Calculated properties

Compound & Space group & Case & Theory & Remark & Result \\
\hline
intermetallic NbPtPb & P-62m & - & PET-OMAD-S (machine-learned potential) & - & bulk modulus K 154 GPa \\
Ga$_{2}$AlN$_{2}$P & P3m1 & at 20 gigapascals & M06-SX & - & calculated electronic band gap 0.00 eV \\
ZrZn$_{2}$Sb (zirconium zinc antimonide) & I-4m2 & - & MS-PBEl & - & electronic DOS in a window of about ±0.2 eV centered on the Fermi energy 0.350 states/eV per atom; ⟨v$_{F}$⟩ 5.614 10⁵ m/s \\
Rb2VBr5 & I4mm & -2.4% uniaxial strain along [001] & WC & - & calculated electronic band gap 0.00 eV \\
Al7Sb5As2 & R3m & - & r2SCAN0 & - & calculated electronic band gap 2.04 eV \\
iron tribromide (FeBr$_{3}$) & R-3 & at 2 gigapascals & r2SCAN+rVV10 & - & volume 24.9 Å^3/atom \\
RbBrCl$_{2}$ & R-3m & biaxially strained by +1% in the (0001) plane & DFT-HSE06 & - & electron effective mass m* 0.96 m₀ \\
MgCuAlTe$_{3}$ (magnesium copper aluminum telluride) & Cm & - & WC & doubtful: it includes the strain energy of another functional's geometry & heat of formation -0.40 eV/atom \\
Hf$_{2}$TiPd$_{4}$P$_{4}$ (hafnium titanium palladium phosphide) & Pm & - & DFT-r2SCAN & - & mean radius of the first coordination shell around the phosphorus site 2.576 Å \\
intermetallic CoPtPdCu & F-43m & - & DFT-PBEsol & - & total magnetic moment per atom 0.64 μB per atom \\
anhydrous magnesium chloride (MgCl$_{2}$) & - & 2D slab & HSE12s & - & electron effective mass m* 0.41 m₀ \\
Mg$_{2}$CdSnO$_{4}$ (magnesium cadmium tin oxide) & Imm2 & - & GW (G0W0 from r2SCAN) & - & calculated smallest direct gap 2.888 eV \\